First-principles data

| crystal | space group | case | functional | result |
|---|---|---|---|---|
| LuTaO4 | P-4m2, No. 115 | pressurized to 3 GPa | RPBE | calculated lowest direct band-gap energy E_dir 2.712 eV |
| GaAl2BN4 | Pmm2 | at 4 GPa | rev-vdW-DF2 | unit cell dimension a 2.962 Å; cell parameter along the b axis 6.203 Å; unit-cell edge length c 5.279 Å; density 3.262 g cm⁻³; average nearest-neighbor distance 1.667 Å; shortest bond length from B to its first coordination sphere 1.470 Å |